Simulation summary

BaIr2Zn5 (Immm), 193Ir Mössbauer spectrum by r²SCAN -> Ir IS vs. Ir metal 0.71 mm/s
Sr₂IrCuGa₄ (Amm2, no. 38), Mössbauer hyperfine parameters of 193Ir by r²SCAN -> Ir IS vs. Ir metal 0.50 mm/s